DFT results

Mg3In2AlP3Se3 in Pmn21, no. 31 | r2SCAN+rVV10 | effective electron mass mn* in the direction of lowest mass 0.18 mₑ | electron effective mass in the heaviest direction 0.21 mₑ | energy separation to the next conduction band at the CBM 0.26 eV | closest approach in energy of the next band to the lowest conduction band in the vicinity of the CBM 0.19 eV | splitting between the spin-up and spin-down conduction band minima 0.00 eV | smallest principal effective mass of holes 0.20 mₑ
Cu18MnIn9Ga7HfO36 in P3m1 | r2SCAN meta-GGA | effective electron mass mn* in the direction of lowest mass 0.51 mₑ | electron effective mass in the heaviest direction 0.56 mₑ | energy separation to the next conduction band at the CBM 1.15 eV | closest approach in energy of the next band to the lowest conduction band in the vicinity of the CBM 0.92 eV | splitting between the spin-up and spin-down conduction band minima 0.01 eV | smallest principal effective mass of holes 13.59 mₑ
BaBAsO5 in P3121 | a calculation of effective masses (r2SCAN on HSE06's structure, without spin-orbit coupling) | effective electron mass mn* in the direction of lowest mass 0.51 mₑ | electron effective mass in the heaviest direction 0.64 mₑ | m*_DOS,e 0.54 mₑ | energy separation to the next conduction band at the CBM 1.62 eV | closest approach in energy of the next band to the lowest conduction band in the vicinity of the CBM 1.36 eV | splitting between the spin-up and spin-down conduction band minima 0.00 eV